First-principles data

| Formula | Symmetry | Functional | Result |
|---|---|---|---|
| MnFeTe2 | P-4m2 | r2SCAN+rVV10 | effective mass of holes in the a–b plane 2.2 mₑ; c-axis hole mass m<sub>h</sub>,c 8.3 mₑ |
| KTlCdCl<sub>6</sub> | P312 | r2SCAN+rVV10 | effective mass of holes in the a–b plane 5.8 mₑ; c-axis hole mass m<sub>h</sub>,c 31 mₑ |
| CaLa<sub>2</sub>Se<sub>4</sub> | P2/m | r2SCAN+rVV10 | effective hole mass 15° away from the [101] direction 0.86 mₑ; effective hole mass parallel to b 1.9 mₑ; effective hole mass 13° away from the [10−1] direction 3.2 mₑ |
| Ba<sub>2</sub>BiScS<sub>5</sub> | Cmc2<sub>1</sub> | r2SCAN+rVV10 | c-axis hole mass m<sub>h</sub>,c 0.35 mₑ; hole effective mass along a 0.87 mₑ; effective hole mass parallel to b 20 mₑ |
| LiTlO<sub>2</sub> | I4<sub>1</sub>/amd | r²SCAN | effective mass of holes in the a–b plane 0.57 mₑ |
| NbHTeS | R3m | r2SCAN+rVV10 | effective mass of holes in the a–b plane 0.61 mₑ; c-axis hole mass m<sub>h</sub>,c 0.89 mₑ |
| MoTe<sub>2</sub> | P6<sub>3</sub>mc | r2SCAN+rVV10 | effective mass of holes in the a–b plane 1.4 mₑ; c-axis hole mass m<sub>h</sub>,c 2.0 mₑ |
| Cs<sub>2</sub>AgNbO<sub>4</sub> | I-4 | r²SCAN | effective mass of holes in the a–b plane 4.9 mₑ; c-axis hole mass m<sub>h</sub>,c 4.7 mₑ |
| Ca2Mn(AsO4)2·2H2O | P21/c | r2SCAN+U | effective hole mass parallel to b 46 mₑ |
| TlPuCl<sub>6</sub> | R-3 | r2SCAN+rVV10 | effective mass of holes in the a–b plane 4.7 mₑ; c-axis hole mass m<sub>h</sub>,c 6.4 mₑ |
| Rb<sub>2</sub>SrMnI<sub>6</sub> | R-3 | r2SCAN+U+rVV10 | effective mass of holes in the a–b plane 5.8 mₑ; c-axis hole mass m<sub>h</sub>,c 2.2 mₑ |
| AgCuF<sub>4</sub> | P2<sub>1</sub>/c | r²SCAN | c-axis hole mass m<sub>h</sub>,c 3.8 mₑ; effective hole mass parallel to b 4.5 mₑ; effective hole mass m<sub>h</sub> along the reciprocal axis a* 18 mₑ |
| K<sub>3</sub>TaTe<sub>3</sub>S | R3m | r2SCAN+rVV10 | effective mass of holes in the a–b plane 0.54 mₑ; c-axis hole mass m<sub>h</sub>,c 1.7 mₑ |
| Tl<sub>3</sub>Ni<sub>2</sub>F<sub>7</sub> | Cmmm | r2SCAN+U+rVV10 | hole effective mass along a 0.72 mₑ; c-axis hole mass m<sub>h</sub>,c 0.80 mₑ; effective hole mass parallel to b 44 mₑ |
| Er3 Na4 Se8 Tm1 | R-3m | r2SCAN+rVV10 | effective mass of holes in the a–b plane 0.51 mₑ; c-axis hole mass m<sub>h</sub>,c 3.2 mₑ |
| Ni(NO<sub>3</sub>)<sub>2</sub>·2H<sub>2</sub>O | P2<sub>1</sub>/c | r2SCAN+U+rVV10 | hole effective mass at 5° from the c axis 1.7 mₑ; effective hole mass parallel to b 4.3 mₑ; effective mass of holes at 5° to the bc-plane normal 5.5 mₑ |
| Rb<sub>2</sub>BrClF<sub>8</sub> | Immm | r²SCAN | hole effective mass along a 3.7 mₑ; effective hole mass parallel to b 5.0 mₑ |
| CaZr(PO4)2 | Pnma | r²SCAN | effective hole mass parallel to b 1.4 mₑ; hole effective mass along a 5.1 mₑ; c-axis hole mass m<sub>h</sub>,c 20 mₑ |
| Ni<sub>2</sub>UO<sub>2</sub>(PO<sub>4</sub>)<sub>2</sub> | C2/m | r2SCAN+U | effective hole mass parallel to b 1.5 mₑ; hole effective mass along a 4.6 mₑ; hole effective mass perpendicular to the ab plane 22 mₑ |
| EuCrGeO5 | Pbam | r2SCAN+U | effective hole mass parallel to b 6.0 mₑ; hole effective mass along a 9.8 mₑ |
| C<sub>11</sub>H<sub>13</sub>N<sub>5</sub>O<sub>4</sub>S | P-1 | r2SCAN+rVV10 | valence-band hole effective mass at an angle of 17° to a 4.2 mₑ; hole mass m<sub>h</sub> at 2° off the b-axis 17 mₑ |
| CaMn<sub>3</sub>Br<sub>8</sub> | R-3m | r2SCAN+U+rVV10 | effective mass of holes in the a–b plane 2.3 mₑ |
| Cs<sub>3</sub>EuF<sub>7</sub> | Cm | r²SCAN | hole effective mass perpendicular to the ab plane 5.1 mₑ; effective hole mass parallel to b 42 mₑ |
| Cs<sub>2</sub>NiMoSe<sub>4</sub> | Fddd | r2SCAN+rVV10 | hole effective mass along a 1.5 mₑ; effective hole mass parallel to b 4.3 mₑ; c-axis hole mass m<sub>h</sub>,c 29 mₑ |
| Ba2CdGe2O7 | P-421m | r²SCAN | effective mass of holes in the a–b plane 6.1 mₑ; c-axis hole mass m<sub>h</sub>,c 2.7 mₑ |
| C<sub>4</sub>N<sub>5</sub>S<sub>3</sub>Cl<sub>3</sub> | P2<sub>1</sub>/m | r2SCAN+rVV10 | effective hole mass 17° away from the [101] direction 1.4 mₑ; effective hole mass parallel to b 1.4 mₑ; effective hole mass 12° away from the [10−1] direction 7.1 mₑ |
| LiTl<sub>3</sub>Mn<sub>2</sub>Cl<sub>8</sub> | P-3m1 | r2SCAN+U+rVV10 | effective mass of holes in the a–b plane 2.4 mₑ; c-axis hole mass m<sub>h</sub>,c 7.7 mₑ |
| Cs<sub>3</sub>HS<sub>2</sub>O<sub>8</sub> | C2/m | r²SCAN | effective hole mass 15° away from the [10−1] direction 11 mₑ; effective hole mass parallel to b 21 mₑ; hole effective mass along [101] 22 mₑ |
| Ag<sub>2</sub>TiTeO<sub>6</sub> | R3 | r²SCAN | effective mass of holes in the a–b plane 4.8 mₑ; c-axis hole mass m<sub>h</sub>,c 1.8 mₑ |
| Rb<sub>3</sub>ZnMn<sub>2</sub>F<sub>9</sub> | P-3m1 | r2SCAN+U | effective mass of holes in the a–b plane 16 mₑ |
| Sr<sub>6</sub>Sn<sub>2</sub>O | P2<sub>1</sub>/c | r²SCAN | effective mass of holes at 3° to the bc-plane normal 2.7 mₑ; hole effective mass at 3° from the c axis 2.8 mₑ; effective hole mass parallel to b 2.9 mₑ |
| Ba<sub>2</sub>Co(AsO<sub>4</sub>)<sub>2</sub> | P-1 | r2SCAN+U | valence-band hole effective mass at an angle of 2° to a 5.9 mₑ; effective hole mass 9° away from the [011] direction 27 mₑ |